First-principles data

the gas-phase ion-pair formation e⁻ + Zn(iPr) → Zn⁺ + iPr⁻ + e⁻
functional: PBE0-D3(BJ)//ωB97X-D3(BJ)
remark: not checked against measurements
thermochemical threshold energy at 0 K: 10.02 eV

quartz (SiO$_2$) (space group P3$_2$21), Y-on-Si substitution, charge 0, spin 1/2, about C1 symmetry, nucleus: Si with 4 O at 1.60 to 1.67 Å, 1.67 Å from the atom with the most spin
functional: r2SCAN on HSE06 geometries
net spin on the atom (in its Voronoi cell): -0.007 electrons

an adlayer of CO on Al-terminated Al3Ta(110), 1.4 nm² cell
functional: rev-vdW-DF2
remark: at best metastable in rev-vdW-DF2
work function (13.6 per nm²): 5.01 eV
mean Bader charge per adsorbate (13.6 per nm²): -0.82 e

Cu$_2$O(100) with a bridging OH density of 5.6 nm⁻², as a model of the native oxide on Cu, bis(tert-butylimido)bis(dimethylamido)molybdenum adsorbed, supercell area 1.43 nm², p$_{gas}$ = 10 Pa
functional: transition-state theory on HSE06-D3(BJ)//r2SCAN+rVV10
remark: not checked against measurements
log10 of the equilibrium fractional coverage by the intact molecule, ignoring reactions (250 °C): -3.7

amorphous In-Ga-Zn-O (In:Ga:Zn = 10:1:1), O atom (neighbours In at 2.14 Å (which has 6 O), In at 2.17 Å (6 O), In at 2.20 Å (6 O)), pristine structure from quench run 1, 1 eV line broadening, absolute energy scale set by the measured peak of ZnO
functional: r2SCAN with a full core hole
remark: not checked against measurements; a learned potential made the glass
peak cross-section of the O K-edge absorption (1st of 3 peaks): 1.24 Mb
peak cross-section of the O K-edge absorption (2nd of 3 peaks): 0.80 Mb
peak cross-section of the O K-edge absorption (3rd of 3 peaks): 0.38 Mb

N substituting for O, with H added, near the a-HfO$_2$/a-InGaZn$_4$O$_7$ interface, 0.5 angstroms inside the InGaZn$_4$O$_7$ (amorphous) from interface 1
functional: HSE06 hybrid DFT
remark: one site in one model; not checked against measurements
binding energy (positive if bound) relative to interstitial H 5.8 Å into the amorphous InGaZn4O7 (Fermi level at the CBM of amorphous InGaZn4O7): 1.02 eV

wz-AlN:Ca,Ti with 8.33% Ca and 8.33% Ti as percentages of all cation sites, (0001) layer biaxially strained by -1%, one quasi-random Al$_{40}$Ca$_4$Ti$_4$N$_{48}$ structure, one polar domain
functional: r2SCAN+rVV10
remark: not checked against measurements
elastic constant C11: 352 GPa
elastic constant C12: 151 GPa
elastic constant C13: 120 GPa
elastic constant C33: 322 GPa
elastic constant C44: 98 GPa

gas-phase reaction HfCp2Cl2 + HOSiH2OSiH2OH → Hf(OSiH2OSiH2OH)CpCl2 + CpH, second reactant: a molecular model of a pair of neighbouring silanols; surface modeled: silica
functional: PBE0-D3(BJ)//ωB97X-D3(BJ)
remark: not checked against measurements
reaction enthalpy at 298 K: -30.0 kJ/mol

Ce-doped β-Ga$_2$O$_3$ (C2/m, 2.5% of Ga sites substituted, 9.5×10²⁰ cm⁻³), neutral dopant in a periodic supercell, site coordinated by 6 O, undoped r2SCAN lattice parameters, without SOC
functional: LAK on r2SCAN geometries
remark: not checked against measurements; dopant states pin the Fermi level, so the carrier count is an estimate
shift of the valence band edge on doping (aligned at the host's cores): -0.003 eV
spectral weight kept by the valence band edge: 91 %
share of the valence band edge on Ce: 0.4 %
spin splitting of the valence band edge (minority minus majority): 0.000 eV
shift of the conduction band edge on doping (aligned at the host's cores): 0.105 eV
spectral weight kept by the conduction band edge: 94 %

reaction [SbCl$_2$(OH)$_2$]⁻ + H$_2$O ⇌ [SbCl$_2$(OH)$_3$]²⁻ + H⁺ in aqueous solution
functional: r2SCAN-D4/SMD//B3LYP-D4 with no outer waters and a literature proton hydration energy
remark: the same calculation in ωB97M-V/SMD missed its lab check; the method's mean absolute error on like measurements is 4.0 log units
pKa at 25 °C: 12.2

InGaZnO$_4$ (amorphous), O atom (bonded to 1 In, 1 Ga and 2 Zn; 3.84 Å from the defect) at interstitial H (charge -1; as a hydroxyl; nearest metals Zn at 2.3 Å, Ga at 2.5 Å, Zn at 2.8 Å, Ga at 2.9 Å and Ga at 3.2 Å)
functional: r2SCAN meta-GGA
remark: such values missed their lab check; a learned potential made the glass; it may ionize in a larger cell; metals trap two of the electrons, and in HSE06 such forms are almost never as stable as charge +1; includes a lasting rearrangement of the glass
quadrupole coupling C_Q of ¹⁷O: -1.83 MHz
field-gradient asymmetry η: 0.61

O-site N in amorphous Ga-Zn mixed oxide ([Ga]:[Zn] = 1:2), fourfold oxygen site, Zn–O bonds of 1.90, 1.92, 1.95 and 2.04 Å before substitution, ε$_F$ at the CBM, ½N$_2$ and ½O$_2$ as references
functional: HISS
remark: a learned potential made the glass; not checked against measurements, and a related check on crystals missed; one site in one model
formation energy (charge +1): 6.94 eV
formation energy (charge -1): 3.44 eV